Computed values

Calculations on a surface O atom (bonded to 2 Si, and to Y of the adsorbate; 1.7 Å below the adsorbate-free surface's top heavy atom) beside the adsorbed product of the step Y-O-H* + HfCl4 → Y-O-HfCl3* + HCl (earlier: YCp3 binds at O-H and loses Cp as CpH, then H2O replaces the grafted group's Cp with OH, releasing CpH (twice)) on α-cristobalite SiO2(101) with 4.9 single silanols per nm² (coverage 0.61 per nm²) with r2SCAN ΔSCF on r2SCAN+rVV10 geometries (remark: its lab check passed, but had no case like this; one OH had gained or lost an atom beforehand, which the equation doesn't show; the product may have lower forms) yield a core-level O 1s binding energy (from the vacuum level of the adsorbate-free surface, calibrated to one measured line) of 538.55 eV, a core-level O 1s binding-energy shift (relative to the substrate's own line) of 0.58 eV, an initial-state part of the O 1s shift (relative to the substrate's own line) of 0.76 eV and a final-state (screening) part of the O 1s shift (relative to the substrate's own line) of -0.18 eV.